Simulation summary

crystal & system & functional & result \\
\hline
first transition state in the aqueous cleavage of the Si-O bond of Si(OH)2-O in the ring Si(OH)2O(SiH2O)4 (a cluster model of SiO2) by water & 3 further explicit waters, in pure water, associative path; at this point: Si-O forms & ωB97M-V/SMD//B3LYP-D4 & Si-O WBO (bond to leaving group) 0.62; IAO-derived charge of the silicon center 1.89 e; IAO charge on the leaving O -1.03 e; Wiberg bond index of the forming Si–O bond 0.24 \\
first transition state in the aqueous cleavage of the Si-O bond of Si(OH)3-OGe(OH)3 (a cluster model of SiGe's oxide) by HF with H3O⁺ & 3 further explicit waters, etchant at 1 mol/L, its parts already together, associative path; at this point: Si-F forms and H transfer & ωB97M-V/SMD//B3LYP-D4 & Si-O WBO (bond to leaving group) 0.70; IAO-derived charge of the silicon center 1.92 e; IAO charge on the leaving O -0.97 e; Wiberg bond index of the forming Si–F bond 0.27 \\
intermediate in the aqueous cleavage of the Si-O bond of Si(C2H5)(OH)2-OSiH3 (a cluster model of a low-k film or a silane's monolayer) by acid hydrolysis with H3O⁺ & 3 further explicit waters, etchant at 1 mol/L, associative path; at this point: adduct & ωB97M-V/SMD//B3LYP-D4 & Si-O WBO (bond to leaving group) 0.45; IAO-derived charge of the silicon center 1.78 e; IAO charge on the leaving O -0.86 e \\
fourth intermediate in the aqueous cleavage of the Si-O bond of Si(OSiH3)2(OCH3)-OSiH3 (a cluster model of SiO2) by water & 3 further explicit waters, in pure water, associative path; at this point: adduct & ωB97M-V/SMD//B3LYP-D4 & Si-O WBO (bond to leaving group) 0.34; IAO-derived charge of the silicon center 1.86 e; IAO charge on the leaving O -0.84 e \\
first transition state in the aqueous cleavage of the Si-O bond of Si(OSiH3)2(CH3)-OSiH3 (a cluster model of a low-k organosilicate) by HO2⁻ (keeping its O-O bond) & 3 further explicit waters, etchant at 1 mol/L, associative path; at this point: Si-O forms & ωB97M-V/SMD//B3LYP-D4 & Si-O WBO (bond to leaving group) 0.73; IAO-derived charge of the silicon center 1.79 e; IAO charge on the leaving O -1.00 e; Wiberg bond index of the forming Si–O bond 0.12 \\
first transition state in the aqueous cleavage of the Si-O bond of SiH(SiH3)2-OH (a cluster model of silicon) by F⁻ & 3 further explicit waters, etchant at 1 mol/L, associative path; at this point: Si-F forms & ωB97M-V/SMD//B3LYP-D4 & Si-O WBO (bond to leaving group) 0.69; IAO-derived charge of the silicon center 0.74 e; IAO charge on the leaving O -0.87 e; Wiberg bond index of the forming Si–F bond 0.19 \\
the second intermediate in the aqueous cleavage of the Si-O bond of Si(OH)3-OHf(OH)3 (a cluster model of a silicate of Hf) by water (helped by H3PO4) & 3 further explicit waters, etchant at 1 mol/L, associative path; at this point: adduct & ωB97M-V/SMD//B3LYP-D4 & Si-O WBO (bond to leaving group) 0.47; IAO-derived charge of the silicon center 1.88 e; IAO charge on the leaving O -0.83 e \\
intermediate in the aqueous cleavage of the Si-O bond of Si(CH=CH2)(OH)2-OSiH3 (a cluster model of a low-k film or a silane's monolayer) by OH⁻ & 3 further explicit waters, etchant at 1 mol/L, associative path; at this point: adduct & ωB97M-V/SMD//B3LYP-D4 & Si-O WBO (bond to leaving group) 0.53; IAO-derived charge of the silicon center 1.74 e; IAO charge on the leaving O -1.05 e \\
third transition state in the aqueous cleavage of the Si-O bond of SiF3-OSi(OH)3 (a cluster model of SiO2) by NH2OH (by its O) & 3 further explicit waters, etchant at 1 mol/L, associative path; at this point: Si-O breaks and 2 H transfers & ωB97M-V/SMD//B3LYP-D4 & Si-O WBO (bond to leaving group) 0.39; IAO-derived charge of the silicon center 1.93 e; IAO charge on the leaving O -0.90 e \\
fourth intermediate in the aqueous cleavage of the Si-O bond of SiF3-OSiH3 (a cluster model of SiO2) by HO2⁻ (keeping its O-O bond) & 3 further explicit waters, etchant at 1 mol/L, associative path; at this point: adduct & ωB97M-V/SMD//B3LYP-D4 & Si-O WBO (bond to leaving group) 0.35; IAO-derived charge of the silicon center 1.93 e; IAO charge on the leaving O -0.84 e \\
first intermediate in the aqueous cleavage of the Si-O bond of Si(OSiH3)F2-OSiH3 (a cluster model of SiO2) by F⁻ & 3 further explicit waters, etchant at 1 mol/L, associative path; at this point: adduct & ωB97M-V/SMD//B3LYP-D4 & Si-O WBO (bond to leaving group) 0.66; IAO-derived charge of the silicon center 1.99 e; IAO charge on the leaving O -1.01 e \\
second intermediate in the aqueous cleavage of the Si-O bond of Si(NH2)(OH)2-OSiH3 (a cluster model of silicon oxynitride) by HF2⁻ & 3 further explicit waters, etchant at 1 mol/L, associative path; at this point: adduct & ωB97M-V/SMD//B3LYP-D4 & Si-O WBO (bond to leaving group) 0.57; IAO-derived charge of the silicon center 1.88 e; IAO charge on the leaving O -1.03 e \\
the second transition state in the aqueous cleavage of the Si-O bond of Si(OH)3-OB(OH)2 (a cluster model of borosilicate glass) by HF with H3O⁺ & 3 further explicit waters, etchant at 1 mol/L, its parts already together, associative path; at this point: Si-O breaks and 2 H transfers & ωB97M-V/SMD//B3LYP-D4 & Si-O WBO (bond to leaving group) 0.41; IAO-derived charge of the silicon center 1.95 e; IAO charge on the leaving O -0.77 e \\
the first transition state in the aqueous cleavage of the Si-O bond of Si(OSiH3)2(CH3)-OSiH3 (a cluster model of a low-k organosilicate) by HF with H3PO4 & 3 further explicit waters, etchant at 1 mol/L, its parts already together, associative path; at this point: Si-F forms and H transfer & ωB97M-V/SMD//B3LYP-D4 & Si-O WBO (bond to leaving group) 0.60; IAO-derived charge of the silicon center 1.78 e; IAO charge on the leaving O -0.99 e; Wiberg bond index of the forming Si–F bond 0.18 \\
the third transition state in the aqueous cleavage of the Si-O bond of Si(OSiH3)2(OH)-OH (a cluster model of SiO2) by HF with H3O⁺ & 3 further explicit waters, etchant at 1 mol/L, its parts already together, associative path; at this point: H transfer & ωB97M-V/SMD//B3LYP-D4 & Si-O WBO (bond to leaving group) 0.62; IAO-derived charge of the silicon center 1.94 e; IAO charge on the leaving O -0.79 e \\
second intermediate in the aqueous cleavage of the Si-O bond of Si(CH=CH2)(OH)2-OSiH3 (a cluster model of a low-k film or a silane's monolayer) by HF & 3 further explicit waters, etchant at 1 mol/L, associative path; at this point: adduct & ωB97M-V/SMD//B3LYP-D4 & Si-O WBO (bond to leaving group) 0.35; IAO-derived charge of the silicon center 1.82 e; IAO charge on the leaving O -0.85 e; bond order (Wiberg) of the new Si–F linkage 0.51 \\